| compound | space group | case | method | remark | result | experimental value |
|---|---|---|---|---|---|---|
| Al2 Nb1 Ti1 | Pmmm, no. 47 | at 3 GPa | PBEsol | - | average volume per atom 15.7 A^3/atom | - |
| Al1 As3 B1 In1 | Imm2, no. 44 | - | PET-OMAD-S (machine-learned potential) | - | lowest ω$_{opt}$(Γ) (< 0 if imaginary) 54.72 1/cm | - |
| Cd1 Cs1 F2 I1 | Pmmm, no. 47 | +1% biaxial strain in the (001) plane | PBE+D3(BJ) | - | average volume per atom 27.6 A^3/atom | - |
| Ba3 O9 Ti2 Zr1 | P4mm, no. 99 | at 15 GPa | AM05 | - | average volume per atom 12.4 A^3/atom | - |
| Cd1 In2 Te4 | P1, no. 1 | - | LDA | doubtful: it includes the strain energy of another functional's geometry | formation enthalpy -0.27 eV atom⁻¹ | - |
| ordered W$_{0.5}$Mo$_{0.5}$Si$_2$ | P2, no. 3 | +1.5% uniaxial strain along [100] | PBEsol | - | average volume per atom 13.4 A^3/atom | - |
| Br1 Ca1 F1 | P4/nmm, no. 129 | on the lattice of CaFCl | PBEsol | - | lowest ω$_{opt}$(Γ) (< 0 if imaginary) 130.6 1/cm; mean high-frequency relative permittivity 3.754; direction-averaged n(0) 1.938; birefringence (n$_e$ − n$_o$) -0.071 | - |
| Zn2Cd3S4Te | I-4m2 | - | PBEsol | - | lowest ω$_{opt}$(Γ) (< 0 if imaginary) 25.10 1/cm | - |
| Cl1 Li4 P1 | R-3m, no. 166 | - | LDA | - | hole effective mass (harmonic mean over directions) 0.448 m_e | - |
| InAlN2 | P3m1 | - | PBEsol | without LO-TO splitting | top zone-centre optical mode 707 1/cm | - |
| ScGaAl4N6 | Cm | - | PET-MAD-S 1.6 (machine-learned potential) | without LO-TO splitting | top zone-centre optical mode 819 1/cm | - |
| B1 In1 N4 Sc2 | P2/m, no. 10 | - | r²SCAN | doubtful: it includes the strain energy of another functional's geometry | formation enthalpy -1.04 eV atom⁻¹ | - |
| Al1 O3 Y1 | I4/mcm, no. 140 | - | B3LYP+D3(BJ)-ATM | - | calculated minimum direct energy gap 5.716 eV | - |
| Ni2 Pt1 Si6 | I4/mmm, no. 139 | at 4.5 GPa | PET-OMAD-S (machine-learned potential) | - | average volume per atom 13.7 A^3/atom | - |
| h-TiAl$_2$ | - | +1.2% uniaxial strain along [100] | MEAM (force field) | - | lowest ω$_{opt}$(Γ) (< 0 if imaginary) 174.5 1/cm | - |
| Cd1 Mn1 O2 | C2/m, no. 12 | +1.6% uniaxial strain along [100] | PBE+U | - | net spin moment 0.00 μB/atom | - |
| MoS2 | - | sheet, +1.2% biaxial strain in its plane | HSE06@PBE | - | ionisation energy 6.05 eV | - |
| Mn1 Te1 | I-4m2, no. 119 | at 6 GPa | PBEsol | - | net spin moment 0.00 μB/atom | - |
| Ba2RuPbO6 | P4/mmm | - | PBEsol | doubtful | DOS within ~0.2 eV of E$_F$ 0.236 states/eV per atom; spin polarization near E$_F$ -46.62 %; largest atomic spin magnetic moment 1.346 μ_B | - |
| CdMg2ZnS3Se | Cm | +2.4% biaxial strain in the (001) plane, other dimensions held | GLLB-SC | - | hole effective mass (harmonic mean over directions) 0.627 m_e | - |
| As1 F1 Mo1 | R3m, no. 160 | +0.75% uniaxial strain along [1-100] | PBE+D3(BJ) | - | a-axis lattice constant 3.047 angstrom; theoretical density 6.563 g/cm^3; nearest-neighbor distance averaged over all atoms 2.304 angstrom; shortest As nearest-neighbour distance 2.531 angstrom; longest As–X distance (X = first-shell neighbor) 2.538 angstrom; average strain perpendicular to the loading direction -0.183 % | - |
| calcite-type FeCO$_3$ | - | +1.6% biaxial strain in the (0001) plane, other dimensions held | PBE | - | DOS within ~0.2 eV of E$_F$ 0.912 states/eV per atom; spin polarization near E$_F$ -100 %; largest atomic spin magnetic moment 3.659 μ_B; energy relative to the unstrained structure 4.799 meV/atom; avg. in-plane stress (+ = tension) 4.864 GPa | unstrained FeCO3 (calcite type, R-3c): ordered moment 5 μB (for Fe, neutron diffraction) |
| TiS | P63/mmc | +3% uniaxial strain along [11-20], other dimensions held | SevenNet-0 (machine-learned potential) | - | energy relative to the unstrained structure 7.061 meV/atom; uniaxial stress (+ tensile, − compressive) 4.928 GPa | - |
| Al1 Cl6 Cs2 Na1 | Fm-3m, no. 225 | - | PBEsol | doubtful | hole effective mass (harmonic mean over directions) 1.607 m_e | - |